Formula & Symmetry & Case & Functional & Remark & Result \\
\hline
MgSO$_{4}$ & #82 & - & HSE06 & doubtful: the cell may not be fully relaxed & unit cell dimension a 5.251 Å \\
MgLiCuSnS$_{4}$ & #82 & ε$_{biax}$ = +2% in the (001) plane & HSE06 & - & unit cell dimension a 5.677 Å; c-axis length 10.79 Å; D$_{calc}$ 3.265 g/cm³; average nearest-neighbor distance ⟨d$_{NN}$⟩ 2.384 Å; shortest center-to-vertex distance in the Cu coordination polyhedron 2.349 Å; maximum first-shell Cu–neighbour separation r$_{max}$ 2.349 Å \\